Simulation summary

- subsurface B interstitial at the Si-terminated PtSi(011) surface, with b < a < c, B loading of 1.3 atoms/nm², energetically preferred site 2.37 to 4.73 Å deep: RPBE on rescaled rev-vdW-DF2 geometries (remark: the same calculation in rev-vdW-DF2 missed its lab check on pure metals; a host atom moved far off its site) reaction energy ΔE for BH₃(g) → absorbed B + 3/2 H₂(g) (ΔE < 0 exothermic) 1.36 eV
- second intermediate in the aqueous cleavage of the Si-O bond of Si(OSi(OH)3)F2-OSi(OH)3 (a cluster model of SiO2) by water (helped by H3PO4), 3 further explicit waters, etchant at 1 mol/L, associative path; at this point: adduct: B3LYP-D4/C-PCM Si-O bond distance (bond to the leaving group) 1.791 Å
- H₃PO₄-promoted hydrolytic cleavage of the SiF₂-NH bond (Si–N) in cyclic SiF₂NH(SiH₂NH)₃ (a cluster model for silicon nitride) in water, microsolvated by 3 extra waters, 1 mol/L etchant, associative route: r2SCAN-D4/SMD//B3LYP-D4 (remark: this method missed its lab check; in ωB97M-V/SMD it lies below a neighboring minimum, so is no barrier from that side) Gibbs free energy of the fifth transition state (2 H transfers) relative to the separated reactants at 25 °C -27.5 kJ mol⁻¹, Gibbs energy of the sixth transition state relative to the separated reactants (3 H transfers, 25 °C) 6.1 kJ/mol
- the reaction Ru(C2H5)Cp(CO)2* → Ru(C2H5)(CO)2* + (Cp)* on Ru(0001) precovered with 5.0 O per nm², 1.59 nm² cell: harmonic transition-state theory on r2SCAN+rVV10//rev-vdW-DF2 (remark: the same calculation in rev-vdW-DF2 missed its lab check on clean surfaces' barriers; the barrier may be too high, as the path starts above the reactants' lowest state; DFT didn't follow the whole path; may be too fast, as any rise to the separated fragments isn't counted) log10 of the forward rate coefficient in s⁻¹ at 200 °C 1.4, log10 of the forward rate coefficient in s⁻¹ at 300 °C 3.3, log10 of the forward rate coefficient in s⁻¹ at 400 °C 4.7, log10 of the probability of reaction per impinging gas molecule at 300 °C, provided the layer does not block it 0.0
- substitutional C on an O site with added H near the amorphous HfO₂/amorphous In₃GaZn₂O₈ interface, d_int = 2.5 Å (in a-In₃GaZn₂O₈, from interface #1): r2SCAN (remark: one site in one model; a metastable level in HSE06; the glass itself may hold the carrier; the same calculation in HSE06 missed its lab check) E(0/-1) − E_V, with E_V of amorphous In₃GaZn₂O₈ 0.96 eV
- Ga-Zn-O in the amorphous phase (Ga:Zn at. ratio 5:1), Ga atom (bonded to 4 O; 3.56 Å from the defect) at interstitial H (charge +1; as a hydroxyl; nearest metals Ga at 2.4 Å, Ga at 2.4 Å, Ga at 2.6 Å, Zn at 2.7 Å and Zn at 3.1 Å): r2SCAN (remark: such values missed their lab check; a learned potential made the glass) nuclear quadrupole coupling constant C_Q of ⁷¹Ga 20.8 MHz, EFG tensor asymmetry 0.26
- rutile TiO2 with 1 Pb for Ti and 2 F for O in 16 formula units, lowest arrangement found, stress-free, space group C2: HSE06 on r2SCAN+rVV10 geometries (remark: not checked against measurements; the rutile cell can't hold a distortion that may lower it) calculated band gap E_g 1.8 eV
- In-Ga-O in the amorphous phase (In:Ga at. ratio 1:1), O atom (bonded to 1 In and 2 Ga; 3.20 Å from the defect) at an O vacancy (charge +2; the missing O was bonded to 2 In and 1 Ga; nearest metals In at 2.1 Å, In at 2.7 Å, Ga at 3.0 Å, Ga at 3.0 Å and Ga at 3.2 Å): r2SCAN (remark: not checked against measurements; a learned potential made the glass; includes a lasting rearrangement of the glass; without the cell's charged background, about 0.2 eV higher per unit of positive charge; with the core hole its sign may differ) initial-state ΔBE(O 1s) vs. the O mean in the defect-free film -0.35 eV, O 1s binding energy shift without final-state effects, relative to the same atom in the absence of the defect 0.01 eV
- bixbyite In₂O₃, substitutional As impurity at the O site (As(O)), charge +2, spin 1/2, about C1 symmetry, nucleus: O with 1 As at 1.79 Å and 2 In at 2.23 to 2.24 Å, 1.79 Å from the atom with the most spin: r2SCAN on HSE06 geometries (remark: this charge is never the stable one) ¹⁷O quadrupole coupling constant -6.97 MHz, net unpaired spin inside the atomic Voronoi polyhedron 0.085 electrons
- diamond cubic Si [Fd-3m], As on Si's site next to S on Si's site, charge 0, Cs but nearly C3v symmetry, atom: the defect's S, with 3 Si as neighbours: PBEsol at r2SCAN's lattice Einstein frequency along the stiffest axis (all other atoms fixed, 64-site supercell, single k-point) 289 cm⁻¹
- Zr(CH₃O)(CH₃) at Al-terminated ZrAl₃(110) (D0₂₃ phase): rev-vdW-DF2 (remark: this method missed its lab check) formation energy taking Zr(s), CH₄(g), H₂O(g) and H₂(g) as the reference states -0.59 eV
- In-Zn-O in the amorphous phase (In:Zn at. ratio 5:1), O atom (bonded to 3 In; to 4 In without the defect; 2.99 Å from the defect) at two interstitial H from a split H2 (charge 0; as one H on metal and a hydroxyl; the metals nearest to either H are In at 1.8 Å, Zn at 2.3 Å, In at 2.6 Å, In at 2.8 Å and In at 3.2 Å): r2SCAN (remark: such values missed their lab check; a learned potential made the glass) NQCC C_Q for ¹⁷O 1.91 MHz, EFG tensor asymmetry 0.71